Calculated properties

rVV10 gives GeO (germanous oxide) (Pmn21, No. 31) an atomic volume of 16.6 Å^3/atom.